[r2SCAN] Fr2MgF4 (I4/mmm, no. 139): volume = 19.5 Å³ per atom
[HSE06] K2VBr4 (Cmmm, no. 65): sizes of the largest moments within atomic spheres (V) = 2.63 μB
[r2SCAN+rVV10] FrMn5Te8 (C2/m): volume = 28.4 Å³ per atom
[r2SCAN] Ba3InGaSi2 (Imm2, no. 44): permittivity at 633 nm (ε1) = 8.8, permittivity at 633 nm (ε2) = 14
[r2SCAN] NdCrGe3 (P6_3/mmc, no. 194): mean Bader basin volume (Nd) = 19.6 Å³, mean Bader basin volume (Cr) = 12.1 Å³, mean Bader basin volume (Ge) = 21.6 Å³
[r2SCAN+rVV10] Sr2RhSi (R3m, no. 160) (remark: metallic, and in good metals electrons carry most of the heat): bulk over shear modulus = 3.49, longitudinal sound speed = 3.31 km/s, transverse sound speed = 1.51 km/s, mean sound speed = 1.70 km/s, Debye temperature = 160 K, minimum lattice thermal conductivity = 0.35 W/(m K)
[r2SCAN] Ba2Pd2Si (Fdd2, no. 43): volume = 25.9 Å³ per atom
[r2SCAN + SOC] Ba2V2TeO10 (Pbca, no. 61): r2SCAN gap with the coupling = 3.05 eV
[r2SCAN] ScTi2 (Pmmn, no. 59): states at the Fermi level per eV per atom of its element (Sc 3d) = 0.46, states at the Fermi level per eV per atom of its element (Ti 3d) = 0.65
[r2SCAN] Sr2AgGa3Al4 (P-4m2, no. 115): bulk modulus = 62 GPa
[r2SCAN+rVV10] NbSe2S (P21/m): volume = 20.4 Å³ per atom
[r2SCAN] Ca2Au3Bi (Pmm2): permittivity at 633 nm (ε1) = -1.7, permittivity at 633 nm (ε2) = 12
[r2SCAN+rVV10] Y8SbTe4Se3 (R-3m, no. 166): mean Bader basin volume (Y) = 16.9 Å³, mean Bader basin volume (Sb) = 39.6 Å³, mean Bader basin volume (Te) = 40.6 Å³, mean Bader basin volume (Se) = 32.3 Å³
[r2SCAN+U+rVV10 shifted to the HSE06 gap] Cr3TeI7 (P3m1, no. 156): refractive index at long wavelengths = 2.69, electronic permittivity = 7.25, refractive index at 589 nm = 3.31, birefringence at long wavelengths = 0.142, birefringence at 589 nm = 0.066, onset of direct absorption at 1 per μm = 1.70 eV
[r2SCAN+U] SrMn(BO3)2 (R-3): gap slope with pressure = 37.6 meV/GPa, computed gap slope with log volume = -4.39 eV, computed least direct gap slope with log volume = -4.64 eV, log moment slope with log volume = 0.40, hydrostatic bulk modulus = 117 GPa
[r2SCAN + SOC] MgHfSe3 (Cmc2_1, no. 36): valence spin splitting = 10 meV, conduction spin splitting = 10 meV
[r2SCAN+rVV10] C4H4Mo2N2O6 (Pbca, no. 61): mean electron effective mass = 0.49 electron masses
[r2SCAN] Ag5BiO4 (P21/c): distance to the next valence band = 0.00 eV
[r2SCAN] CsRbTcO4 (P2_1/m, no. 11): energy above hull = 25 meV/atom, cohesive energy = 4.55 eV/atom, density = 4.25 g/cm³
[r2SCAN+rVV10] CsH2F (Pmmn, no. 59): electron mass (along a) = 0.61 m_e, electron mass (along b) = 0.88 m_e, electron mass (along c) = 1.1 m_e
[r2SCAN+rVV10] C8H20AlNO (P-1): mean electron effective mass = 1.20 electron masses
[r2SCAN] LaCo2Ga3 (Cmcm): largest spin moment within a sphere = 1.46 μB
[r2SCAN+rVV10] Rb2Y2SeS3 (P3m1, no. 156): energy above hull = 5 meV/atom, cohesive energy = 4.93 eV/atom, density = 3.93 g/cm³
[r2SCAN+rVV10] C5H8F4N2O (C2/c): mean Bader charge (C) = 0.31 e, mean Bader charge (H) = 0.08 e, mean Bader charge (O) = -1.06 e, mean Bader charge (N) = 0.18 e, mean Bader charge (F) = -0.37 e